3C-SiC (F-43m) with N on 1.56% of the Si sites (7.6×10²⁰ cm⁻³), periodic array of neutral dopants, at the undoped r2SCAN lattice, site symmetry 3m, no spin-orbit coupling by TASK on r²SCAN geometries (remark: not checked against measurements) => share of the conduction band edge on N 2.1 %, spin splitting of the conduction band edge (minority minus majority) -0.035 eV
In-Ga-Zn oxide (amorphous, 3:2:1 metal atomic ratio), In atom (bonded to 5 O and 1 H; to 6 O without the defect; 2.29 Å from the defect) at an O vacancy holding one H (charge -1; as H on metal; the missing O was bonded to 3 In and 1 Ga; nearest metals Ga at 2.0 Å, In at 2.3 Å, In at 2.3 Å, In at 2.8 Å and Zn at 3.5 Å) by LAK on r²SCAN geometries (remark: such values missed their lab check, which had only other elements; a learned potential made the glass; it may ionize in a larger cell; metals trap two of the electrons, and in HSE06 such forms are almost never as stable as charge +1; includes a lasting rearrangement of the glass) => quadrupole coupling C_Q of ¹¹⁵In 189 MHz
bare Si(100) p(2×2) surface with tilted dimers, Si atom (in Cl5Si2; bonded to 2 Cl and Si, and to Si of the surface) of reacted Si2Cl6 (split into Cl5Si2 (on Si) and Cl (on Si)), 0.85 nm⁻² coverage by r²SCAN+rVV10 (remark: other products may be lower) => shortest bond length Si-Cl 2.05 Å, longest bond length Si-Cl 2.07 Å, bond length Si-Si 2.35 Å, bond length Si-Si (to the surface) 2.33 Å, height above the adsorbate-free surface's top heavy atom 1.8 Å
an interstitial O2 molecule in amorphous In-Ga-Zn oxide (In:Ga:Zn = 2:1:2), at a site beside a void where it rests at charge 0 as a triplet O2 molecule, with O bonded to no metal, and O bonded to Zn at 2.32 Å, Fermi level at the conduction band minimum, against O2 gas by HISS (remark: a learned potential made the glass; not checked against measurements, and a related check on crystals missed; without dispersion; one site in one model; includes a lasting rearrangement of the glass) => formation energy (charge -1) 0.30 eV
amorphous In-Ga oxide (In:Ga = 3:1), O atom (bonded to 4 In; 2.58 Å from the defect) at an O vacancy holding one H (charge -1; as H on metal; the missing O was bonded to 2 In and 1 Ga; nearest metals In at 2.0 Å, In at 2.0 Å, In at 3.4 Å, In at 3.4 Å and In at 3.5 Å) by HSE06 on r²SCAN geometries (remark: such values missed their lab check; a learned potential made the glass; metals trap two of the electrons, and in HSE06 such forms are almost never as stable as charge +1) => quadrupole coupling C_Q of ¹⁷O -2.04 MHz
monoclinic HfO2 (P21/c), P_Hf, charge 0, spin 1/2, about C1 symmetry, nucleus: O with 3 Hf at 2.09 to 2.16 Å, 2.65 Å from the atom with the most spin by r²SCAN on HSE06 geometries (remark: this charge is never the stable one; in a test radical the isotropic part was over 25% off the all-electron value) => isotropic ¹⁷O hyperfine coupling a -18.2 MHz, axial ¹⁷O hyperfine coupling b (A∥ = a + 2b) -6.61 MHz
N occupying the oxygen site in a-InGaZnO4 cooled from the melt at 270 K/ps, O site originally coordinated by three Zn at 1.89, 1.95 and 2.10 Å and one In at 2.17 Å by DD-PBE0 (remark: a learned potential made the glass; not checked against measurements, and a related check on crystals missed; a single hole may be bound too weakly; one site in one model) => effective correlation energy U -0.43 eV
tetragonal Hf0.5Zr0.5O2 in P42/nmc with P at 12.5% of the cation sites and cation vacancies at 3.12% of the cation sites for charge neutrality, relaxed lattice parameters and positions (zero stress), one Zr14Hf13P4O64 SQS, no configurational averaging by r²SCAN+rVV10 (remark: the tetragonal cell is distorted, and is tetragonal only on average) => effective coordination number of P 4.0, mean bond length of P 1.557 Å, effective coordination number of Hf 6.0, mean bond length of Hf 2.110 Å, effective coordination number of Zr 6.2, mean bond length of Zr 2.122 Å
bare W(110), reaction MoCl5 → MoCl4* + Cl* at a full inhibitor layer of C6H6 (bound by C6H6 → C6H5* + ½ H2; 2.7 per nm²), 1.48 nm² cell by optB88-vdW//r²SCAN+rVV10 (remark: not checked against measurements; the inhibitors move aside, over an unknown barrier) => reaction energy (from the separated reactants to the adsorbed products) -1.93 eV
In-Ga-Zn oxide (amorphous, 5:1:3 metal atomic ratio), In atom (bonded to 6 O; 3.96 Å from the defect) at an O vacancy holding one H (charge +1; as H on metal; the missing O was bonded to 3 In and 1 Zn; nearest metals Zn at 1.8 Å, In at 2.2 Å, In at 2.3 Å, In at 2.5 Å and In at 3.6 Å) by HSE06 on r²SCAN geometries (remark: such values missed their lab check, which had only other elements; a learned potential made the glass) => quadrupole coupling C_Q of ¹¹⁵In 195 MHz
zb-GaN with 6.25% of the cations replaced by Mg and 2.08% of the N sites left vacant for charge compensation, relaxed lattice parameters and positions (zero stress), one Ga45Mg3N47 SQS, no configurational averaging by HSE06 on r²SCAN+rVV10 geometries (remark: this method missed its lab check) => calculated band gap (counting any defect levels) 1.68 eV
a-SiO2 with an OH site density of 4.1 sites/nm², reaction O-[C4H12NSi]* + Hf(MeCp)2Me2 → O-Hf(MeCp)2Me* + [C4H12NSi]Me (Hf(MeCp)2Me2 = dimethylbis(methylcyclopentadienyl)hafnium) at a full inhibitor layer of bis(dimethylamino)dimethylsilane (bound by SiMe2(NMe2)2 + H* → SiC4H12N* + C2H7N; 2.1 per nm²), less one molecule per cell,, 1.45 nm² supercell by rev-vdW-DF2//r²SCAN+rVV10 (remark: not checked against measurements; one patch of a glass that a learned potential made; the reference layer relaxed to a lower form; the slab has a lower form) => reaction energy (from the separated reactants to the adsorbed products) 0.35 eV, reaction energy (from the separated reactants to the separated products) -0.39 eV
otherwise hydrogen-passivated Si0.25Ge0.75(001)-2×1 surface, band of the antisymmetric Si-H stretch of SiH3 bonded to Si (4 modes per cell) at the reacting site after the step Si2H6(g) → SiH3* + SiH3* (at the two atoms of one dimer (bare Si and bare Si)), cell area 2.5 nm² by DFT-PBEsol (remark: not checked against measurements; the product may have lower forms; rough, from few k-points) => infrared intensity (per cell, summed over both in-plane directions) 330 km/mol
gaseous ZnPh2, name: diphenylzinc by ωB97M-V//ωB97X-D3(BJ) (remark: not checked against measurements; the ion is at best metastable) => adiabatic electron affinity -0.03 eV, anion vertical detachment energy 0.92 eV
4H-SiC (P63mc), Tc_Si, at the h site of Si, total magnetic moment 1 μ_B for q = 0 and 0 μ_B for q = -1 by DFT-HSE06 (remark: such barriers missed their lab check, and real ones can be far lower) => classical capture barrier from the configuration-coordinate curves (electron capture at charge 0) 0.28 eV, Marcus capture barrier (electron capture at charge 0) 0.25 eV
clean α-Al2O3(0001), N atom (in C8H24N4Ta; bonded to 2 C and Ta, and to Al of the surface; one of 2 alike) of reacted Ta(NMe2)5 (split into C8H24N4Ta (on Al and O) and C2H6N (on Al)), 0.73 nm⁻² coverage by HSE06 ΔSCF on r²SCAN+rVV10 geometries (remark: not checked against measurements; other products may be lower) => core-level N 1s binding-energy shift (relative to N bonded to 2 C and Ta in gaseous Ta(NMe2)5, the mean over its unlike such atoms) 1.51 eV